PBE0-D3(BJ) on r2SCAN+rVV10 geometries predicts that one Ar atom in glassy TiSi2O6 (remark: not checked against measurements; a learned potential made the glass; in some cells counted from a lower form of the glass) has a binding energy at the deepest site in the host (free gas as zero, negative if bound, median across 5 cells) of -0.23 eV.

rev-vdW-DF2 on r2SCAN+rVV10 geometries predicts that one Ne atom in glassy Ga2O3 (remark: not checked against measurements; a learned potential made the glass) has a binding energy at the deepest site in the host (free gas as zero, negative if bound, median across 5 cells) of 0.32 eV.